Computed values

monoclinic Sc5RbTe8 in C2/m; diffusion Monte Carlo on cohesion (with LDA's fixed nodes); atomisation energy per atom calculated with diffusion QMC 4.32 eV atom⁻¹
orthorhombic As2TeSe2 in Pmn2_1; diffusion Monte Carlo on cohesion (with LDA's fixed nodes); atomisation energy per atom calculated with diffusion QMC 2.72 eV atom⁻¹
monoclinic YBr2Cl in C2/m; diffusion Monte Carlo on cohesion (with LDA's fixed nodes); atomisation energy per atom calculated with diffusion QMC 4.51 eV atom⁻¹
tetragonal Al2SiTe in I-42d; diffusion Monte Carlo on cohesion (with LDA's fixed nodes); atomisation energy per atom calculated with diffusion QMC 3.75 eV atom⁻¹
triclinic calcium hydrogen phosphate in P1; diffusion Monte Carlo on cohesion (with LDA's fixed nodes); atomisation energy per atom calculated with diffusion QMC 5.28 eV atom⁻¹
hexagonal AlCa3Na3As4 in P6_3mc; diffusion Monte Carlo on cohesion (with LDA's fixed nodes); atomisation energy per atom calculated with diffusion QMC 3.19 eV atom⁻¹
MgO (magnesium oxide); diffusion Monte Carlo on cohesion (with LDA's fixed nodes); atomisation energy per atom calculated with diffusion QMC 5.14 eV atom⁻¹; vs observed: cohesive energy 1000 kJ/mol
orthorhombic CuNa2As in Cmcm; diffusion Monte Carlo on cohesion (with LDA's fixed nodes); atomisation energy per atom calculated with diffusion QMC 2.54 eV atom⁻¹
orthorhombic Sc2S3 (scandium(III) sulfide) in Fddd; diffusion Monte Carlo on cohesion (with LDA's fixed nodes); atomisation energy per atom calculated with diffusion QMC 5.46 eV atom⁻¹; vs observed: cohesive energy 5.71 eV per atom (heats of formation)
Suzuki-type MgNa6Cl8; diffusion Monte Carlo on cohesion (with LDA's fixed nodes); atomisation energy per atom calculated with diffusion QMC 3.42 eV atom⁻¹
tetragonal BeMgSe2 in I-42d; diffusion Monte Carlo on cohesion (with LDA's fixed nodes); atomisation energy per atom calculated with diffusion QMC 3.75 eV atom⁻¹
L-Mg2NF; diffusion Monte Carlo on cohesion (with LDA's fixed nodes); atomisation energy per atom calculated with diffusion QMC 4.20 eV atom⁻¹
Zr2N2S in P-3m1; diffusion Monte Carlo on cohesion (with LDA's fixed nodes); atomisation energy per atom calculated with diffusion QMC 6.88 eV atom⁻¹
Sc4C3 in I-43d; diffusion Monte Carlo on cohesion (with LDA's fixed nodes); atomisation energy per atom calculated with diffusion QMC 6.025 eV atom⁻¹
24R-silicon carbide in R3m; diffusion Monte Carlo on cohesion (with LDA's fixed nodes); atomisation energy per atom calculated with diffusion QMC 6.54 eV atom⁻¹; vs observed: SiC (phase not stated): cohesive energy 6.141 eV per atom
tetragonal Ca8As5Br in I-4; diffusion Monte Carlo on cohesion (with LDA's fixed nodes); atomisation energy per atom calculated with diffusion QMC 3.62 eV atom⁻¹
monoclinic Sr3BaSi4O12 in C2; diffusion Monte Carlo on cohesion (with LDA's fixed nodes); atomisation energy per atom calculated with diffusion QMC 6.178 eV atom⁻¹
orthorhombic Li2B2S5 in Cmcm; diffusion Monte Carlo on cohesion (with LDA's fixed nodes); atomisation energy per atom calculated with diffusion QMC 4.18 eV atom⁻¹
rhombohedral CaBa2B6O12 in R-3; diffusion Monte Carlo on cohesion (with LDA's fixed nodes); atomisation energy per atom calculated with diffusion QMC 6.50 eV atom⁻¹
cubic Mg6SiO8 in Fm-3m; diffusion Monte Carlo on cohesion (with LDA's fixed nodes); atomisation energy per atom calculated with diffusion QMC 5.40 eV atom⁻¹
rhombohedral Al2CO (aluminum monoxycarbide) in R-3m; diffusion Monte Carlo on cohesion (with LDA's fixed nodes); atomisation energy per atom calculated with diffusion QMC 5.83 eV atom⁻¹
monoclinic Ba3P2Se8 in P2_1/c; diffusion Monte Carlo on cohesion (with LDA's fixed nodes); atomisation energy per atom calculated with diffusion QMC 3.83 eV atom⁻¹
beta-Ge3N4 in P63/m; diffusion Monte Carlo on cohesion (with LDA's fixed nodes); atomisation energy per atom calculated with diffusion QMC 4.67 eV atom⁻¹
CaO (quicklime); diffusion Monte Carlo on cohesion (with LDA's fixed nodes); atomisation energy per atom calculated with diffusion QMC 5.51 eV atom⁻¹; vs observed: cohesive energy 5.503 eV per atom (heats of formation)
rhombohedral Al2CS in R-3m; diffusion Monte Carlo on cohesion (with LDA's fixed nodes); atomisation energy per atom calculated with diffusion QMC 5.16 eV atom⁻¹
triclinic BaP8 in P-1; diffusion Monte Carlo on cohesion (with LDA's fixed nodes); atomisation energy per atom calculated with diffusion QMC 3.55 eV atom⁻¹
MgSc2S4 in Fd-3m; diffusion Monte Carlo on cohesion (with LDA's fixed nodes); atomisation energy per atom calculated with diffusion QMC 5.06 eV atom⁻¹
hexagonal BaAlO4B in P-6; diffusion Monte Carlo on cohesion (with LDA's fixed nodes); atomisation energy per atom calculated with diffusion QMC 6.25 eV atom⁻¹
monoclinic Ti2PbO6 in C2/m; diffusion Monte Carlo on cohesion (with LDA's fixed nodes); atomisation energy per atom calculated with diffusion QMC 5.59 eV atom⁻¹
monoclinic Al3NaSi3O11 in Cc; diffusion Monte Carlo on cohesion (with LDA's fixed nodes); atomisation energy per atom calculated with diffusion QMC 6.22 eV atom⁻¹
cubic barium fluoride; diffusion Monte Carlo on cohesion (with LDA's fixed nodes); atomisation energy per atom calculated with diffusion QMC 5.40 eV atom⁻¹; vs observed: cohesive energy 366.7 kcal/mol
rhombohedral SrSiF6 (strontium hexafluorosilicate) in R-3m; diffusion Monte Carlo on cohesion (with LDA's fixed nodes); atomisation energy per atom calculated with diffusion QMC 5.30 eV atom⁻¹